First-principles data

Within r2SCAN+SOC, Hf2BC [#38] is found to have a density of states within about 0.2 eV of the Fermi level of 0.279 states/eV per atom and a mean Fermi velocity of 5.840 10⁵ m/s.
Within r2SCAN, NiNb2 [#140] (+2.4% biaxial strain parallel to (100), zero out-of-plane strain) is found to have a density of states within about 0.2 eV of the Fermi level of 1.125 states/eV per atom, an energy relative to the unstrained cell of 23.83 meV/atom and a mean in-plane stress, positive in tension of 9.671 GPa.
VTaN2 [#25] was studied in HISS+SOC, where its density of states within about 0.2 eV of the Fermi level equals 0.024 states/eV per atom.
InTi2HfB [#123] was studied in r2SCAN, where its density of states within about 0.2 eV of the Fermi level equals 0.623 states/eV per atom, its Drude plasma energy (mean over directions) equals 3.231 eV, its Drude plasma energy (in the basal plane) equals 3.180 eV, its Drude plasma energy (along c) equals 3.332 eV, its resistivity times mean free path, ρλ (mean over directions) equals 15.70 10⁻¹⁶ Ω m² and its resistivity times mean free path, ρλ (in the basal plane) equals 16.02 10⁻¹⁶ Ω m².
Within HSE06, RuNbB [#189] is found to have a density of states within about 0.2 eV of the Fermi level of 0.485 states/eV per atom.
Within r2SCAN, TiCr2 [Fd-3m] (+1.12% shear strain between [001] and [110]) is found to have a density of states within about 0.2 eV of the Fermi level of 0.482 states/eV per atom, an energy relative to the unstrained cell of 0.460 meV/atom and a shear stress of 0.973 GPa.
Within r2SCAN, vanadium monoselenide [#187] is found to have a density of states within about 0.2 eV of the Fermi level of 0.866 states/eV per atom, a mean Fermi velocity of 3.020 10⁵ m/s, a shear modulus (Hill average) of 98.71 GPa, a Young's modulus (Hill average) of 241.1 GPa, an elastic constant C11 of 243.6 GPa and an elastic constant C12 of 74.91 GPa.
L12 Pt3Ti [#221] (uniaxial [111] strain of +2%) was studied in MGGAC, where its density of states within about 0.2 eV of the Fermi level equals 0.340 states/eV per atom and its mean Fermi velocity equals 2.783 10⁵ m/s.
Sn2YLa [#38] was studied in HSE06, where its density of states within about 0.2 eV of the Fermi level equals 0.535 states/eV per atom and its mean Fermi velocity equals 4.746 10⁵ m/s.
Within HSEsol, Nb4N5 [#87] (biaxially strained by +1.6% in the (001) plane) is found to have a density of states within about 0.2 eV of the Fermi level of 0.171 states/eV per atom, an energy relative to the unstrained cell of 11.00 meV/atom and a mean in-plane stress, positive in tension of 9.653 GPa.
As4Te3 [#166] (at 1.5 gigapascals) was studied in HSE06+D3(BJ), where its density of states within about 0.2 eV of the Fermi level equals 0.081 states/eV per atom.
Within LDA, In4BSb5 [#160] is found to have a density of states within about 0.2 eV of the Fermi level of 0.088 states/eV per atom.